{"compound": "low quartz (silica)", "system": "vacancy–F defect pair (v_O–F_O), N↑ − N↓ equivalent to 1 μB at q = +2 and 0 μB at q = +1, higher-lying local minimum at q = +2", "method": "r2SCAN", "remark": "one charge is never the lowest (negative U); the pair isn't bound at some charges; one charge would lose its carrier to a band; such barriers missed their lab check, and real ones can be far lower", "classical capture barrier from the configuration-coordinate curves (hole capture at charge +1) [eV]": 0.98}